Simulation summary

## trigonal Ag3In2 intermetallic (#164)
LAK results
remark: doubtful: it includes the strain energy of another functional's geometry
energy per atom referenced to the Fddd structure: -44.56 meV/atom